First-principles data

[PET-OMat-S (machine-learned potential)] In₄N₃As in #6, on the lattice of In4N3P: lowest optical phonon at the zone centre (negative if imaginary) = 49.51 cm⁻¹
[PBEsol] half-Heusler PtScSb, -1% biaxial strain in the (110) plane (remark: without LO-TO splitting): top optical phonon = 238 cm⁻¹